* CdZnGe2As4 (#121): HSE06 hybrid DFT enthalpy of formation -0.13 eV/atom
* Y2Ge3S3Br3 (#162): r2SCAN meta-GGA density 3.77 g/cm3, E_compound − E_competing phases 44 meV per atom, cohesion energy 4.35 eV/atom